Computed values

Q: What does DFT (PBEsol) give for Si-doped rocksalt GaN with Si on 18.8% of cation sites and charge-compensating cation vacancies on 6.25% (σ = 0, single SQS configuration, Ga₃₆Si₉N₄₈) (remark: not checked against measurements)?
A: The a-axis lattice parameter is 4.174 angstrom.

Task: estimate the HSE06-D3(BJ)//r²SCAN+rVV10 with a CCSD(T) cluster correction result for the reaction H* + H* → H2(g) (recombinative desorption) at the two atoms of one dimer (Si-H and Si-H) on Cl/Si(001)-(2×1), Cl-covered everywhere but the reaction site (periodic surface cell, 2.36 nm²) (remark: r2SCAN+rVV10 missed its lab check on barriers).
Answer: activation energy 2.86 eV and reverse barrier from the adsorbed products 0.69 eV

Task: estimate the r²SCAN with semicore states result for an O atom (bonded to 1 In and 3 Zn at 1.95 to 2.19 Å) in amorphous In-Ga-Zn-O (In:Ga:Zn = 5:1:6) (defect-free quenched configuration #4) (remark: such values missed their lab check; a learned potential made the glass).
Answer: NQCC C_Q for ¹⁷O -1.82 MHz

Q: What does scalar-relativistic LDA give for an isolated pair of neutral Ar and Pd atoms (lowest electronic state found, relative to the separate atoms) (remark: not checked against measurements)?
A: The E_int at R = 0.6 Å is 853.8 eV, the E_int at R = 0.7 Å is 512.3 eV, the E_int at R = 0.8 Å is 301.0 eV, the E_int at R = 0.9 Å is 179.8 eV, the E_int at R = 1 Å is 110.7 eV and the E_int at R = 1.1 Å is 69.92 eV.

Task: estimate the r2SCAN meta-GGA result for an O atom (bonded to 1 In and 3 Zn at 1.94 to 2.13 Å) in amorphous In-Ga-Zn oxide (In:Ga:Zn = 1:1:4) (defect-free, quenched sample 4) (remark: such values missed their lab check; a learned potential made the glass).
Answer: NQCC C_Q for ¹⁷O -3.26 MHz and asymmetry parameter of the nuclear quadrupole interaction 0.84

Q: What does rev-vdW-DF2 give for SiN(CH₃)₂ on the Si-terminated (110) surface of Mo₅Si₃ (remark: this method missed its lab check)?
A: The formation energy relative to CH₄(g), NH₃(g), SiH₄(g) and H₂(g) is 0.49 eV.

Task: estimate the transition-state theory on r²SCAN+rVV10 result for the reaction O-H* + Ru(tmm)(CO)3 → O-Ru(CO)3(tmm·H)* (Ru(tmm)(CO)3 = tricarbonyl(trimethylenemethane)ruthenium) at a full inhibitor layer of tris(dimethylamino)(methyl)silane (bound by SiMe(NMe2)3 + H* → SiC5H15N2* + C2H7N; 1.4 per nm²) on amorphous SiO2 with 4.1 OH per nm² (1.45 nm² cell, gas at 10 Pa) (remark: not checked against measurements; from a constrained structure, not a true saddle; one patch of a glass that a learned potential made; the product can fall back, so it assumes a further step that takes 1 s; the slab has a lower form; with estimated vibrations).
Answer: log10(r_net / s⁻¹) per site at 150 °C, competing reactions neglected -12.6, log10(r_net / s⁻¹) per site at 250 °C, competing reactions neglected -12.9 and log10(r_net / s⁻¹) per site at 350 °C, competing reactions neglected -13.1

Q: What does r²SCAN-D4//ωB97X-D3(BJ) give for the gas-phase dissociative ionization e⁻ + GeCp(OH) → GeCp⁺ + OH + 2 e⁻ (remark: not checked against measurements)?
A: The Eth (thermochemical, 0 K) is 9.38 eV.

Q: What does LAK on r²SCAN geometries give for an O atom (bonded to 1 Ga and 2 Zn; 3.07 Å from the defect) at an O vacancy (charge 0; the missing O was bonded to 2 In and 1 Ga; nearest metals Ga at 1.8 Å, In at 1.8 Å, In at 2.7 Å, Ga at 2.9 Å and Zn at 3.3 Å) in amorphous InGaZnO4 of low density (5.53 g/cm³) (remark: such values missed their lab check; a learned potential made the glass)?
A: The NQCC C_Q for ¹⁷O is 4.44 MHz.

Task: estimate the r²SCAN + T-matrix and Boltzmann transport result for the Sn_C defect in 4H-CSi (4H polytype, C(h) site, q = +1, 1 unpaired electron, no phonon-carrier scattering, defect concentration 1×10²⁰ cm⁻³, directionally averaged) (remark: this method missed its lab check on dopants that give free carriers; the defect's scattering is probably a little low; leaves out scattering by the defect's spin or reorientation; rough, as its electronic state depends on the k-points).
Answer: κL (300 K, boundary MFP 20 nm) 22.1 W m⁻¹ K⁻¹, κL (300 K, boundary MFP 100 nm) 41.4 W m⁻¹ K⁻¹ and κL (300 K, boundary MFP 1000 nm) 61.8 W m⁻¹ K⁻¹

Task: estimate the rev-vdW-DF2//r²SCAN+rVV10 result for the reaction GaCl2* + F* + HCl(g) → GaCl3* + HF(g) at a top Ga atom (originally bonded to 5 F) on amorphous GaF₃ (1.39 nm^2 surface supercell) (remark: not checked against measurements; a state may be metastable; one site of one small amorphous model).
Answer: ΔE_rxn for the ligand-uptake step 0.04 eV

Task: estimate the rev-vdW-DF2 result for the Mo(HCl)(NH₂)Cl₄ adsorbate on the mixed molybdenum/nitrogen termination of beta-Mo₂N(001) (remark: some starts fell apart, so it may be short-lived).
Answer: shortest Mo-Mo bond length at the adsorbate/surface interface 2.96 angstrom, minimum bond length from adsorbed-species chlorine to surface molybdenum 2.52 angstrom, largest Mo-Cl bond length inside the adsorbate 2.66 angstrom, length of the Cl–H bond in the adsorbed state 1.43 angstrom and length of the Mo–N bond in the adsorbed state 1.93 angstrom

Task: estimate the DFT (PBEsol) result for the Ti_Mo defect in α-MoSi₂ (remark: not checked against measurements).
Answer: defect relaxation volume 1.1 Å3, rate of change of formation energy with (001) in-plane biaxial tensile strain 27 meV/% and strain derivative of the defect formation energy under uniaxial tension along [100] 10 meV/%

Q: What does ωB97M-V/SMD//B3LYP-D4 give for the aqueous reaction H2O2 + Y(OH)2(OYF2(H2O))(H2O) → YF2(OOH)(H2O) + Y(OH)3(H2O) (undissociated molecules at 1 mol/L in pure water, no explicit solvent) (remark: checked against only a few measurements)?
A: The reaction free energy at 25 °C is 22.1 kJ mol⁻¹ and the electronic energy difference ΔEel (products minus reactants) is 37.2 kJ mol⁻¹.

Q: What does harmonic transition-state theory on RPBE//rev-vdW-DF2 give for splitting of chemisorbed SiCl₃OH into adsorbed SiCl₂OH and a chlorine adatom on Si-terminated Mo₃Si(110) (remark: DFT didn't follow the whole path)?
A: The log₁₀(k_−1/s⁻¹), reverse step, per site with θ = 1 for each reacting adsorbate, T = 300 °C is 2.2 and the log10 of the reactive uptake coefficient per gas-surface collision at T = 300 °C is -11.7.

Q: What does rev-vdW-DF2 give for the reaction CCHCHCHCHC* + O* → CCHCHCCHC* + OH* on the Ru(101̄1) surface (remark: not checked against measurements)?
A: The ΔE_rxn (species adsorbed separately) is 0.12 eV.

Q: What does r²SCAN+rVV10 give for the Fᵢ defect in CdI2-type HfS₂?
A: The Bader charge of the F atom in charge state +1 is -0.77 e and the Bader charge of the F atom in charge state -1 is -0.78 e.

Q: What does ωB97M-V//ωB97X-D3(BJ) give for gaseous AlH(NHtBu)⁺ (cation of: (tert-butylamido)hydridoaluminium)?
A: The spin multiplicity of the lowest electronic state is 1.

Task: estimate the HSE06 hybrid DFT result for Re on Ta's site in B-Ta2O5 (C2/c).
Answer: zero-phonon line for hole capture in charge state +1 2.44 eV, E_rel (h⁺ capture at q = +1) 1.06 eV, avg. phonon energy (h⁺ capture at q = +1) 80 meV, lower bound on the Huang–Rhys factor S for hole capture in charge state +1 13.3, classical NMP hole-capture barrier (initial charge state +1) 0.44 eV and emission maximum assuming radiative hole capture by a center of charge +1 1.37 eV

Q: What does PBEsol ΔSCF on r²SCAN geometries give for an O atom (bonded to 1 Ti at 2.08 Å and 3 Hf at 2.19 to 2.25 Å; 2.8 Å from the defect's centre; 2.1 Å into the monoclinic HfO2(010) from the electrode's outer plane) at an O vacancy (2.0 Å into the monoclinic HfO2(010) from the electrode's outer plane) in a stack of m-HfO₂(010) with TiN(001) top and bottom electrodes and 3.7 additional O atoms per nm² (remark: atoms' shifts narrowly missed their lab check; one small model of the interface; includes a wider rearrangement of the stack; atoms move off their sites; the defect has rebonded away from its first site; the oxide's binding energies are probably too high)?
A: The O 1s core-level binding energy referenced to EF and calibrated against one experimental peak is 530.76 eV.

Q: What does harmonic transition-state theory on rev-vdW-DF2 give for CH₃CNCH₂(a) → CH₂CNCH₂(a) + H(a) on NiSi(111)-Ni/Si (remark: this method missed its lab check on barriers; the surface itself rearranges)?
A: The log₁₀(k_−1/s⁻¹), reverse step, per site with θ = 1 for each reacting adsorbate, T = 300 °C is 3.2.

Q: What does transition-state theory on ωB97M-V//PBE0-D3(BJ) with Lindemann falloff give for the gas-phase reaction cyclo[CH(SiCl3)CHCHCHCH] → cyclo[C(SiCl2)CHCHCHCH] + HCl (remark: this method missed its lab check on main-group rates; the saddle lies below the separated products)?
A: The lg(k/s⁻¹) at 300 °C in 100 Pa of N₂ is -13.6.

Task: estimate the B2GP-PLYP-D3(BJ)//ωB97X-D3(BJ) result for the ionizing collision of an electron with a free RuI₂(CO)₃ molecule producing RuI(CO)₃ + I⁺ + 2e (remark: not checked against measurements; includes a large, rough spin-orbit shift).
Answer: Eth (thermochemical, 0 K) 12.44 eV

Q: What does PBEsol ΔSCF on r²SCAN+rVV10 geometries give for a Se atom (bonded to 3 Ir of the surface) of reacted H2Se (split into Se (on Ir) and 2 × H (on Ir)) on bare Ir(111) slab (at a coverage of 0.98/nm²) (remark: its lab check passed, but had no case like this; its calibration, in a metal, may not carry over; other products may be lower)?
A: The Se 3d5/2 core-level binding energy relative to EF (calibrated against one experimental peak) is 54.31 eV.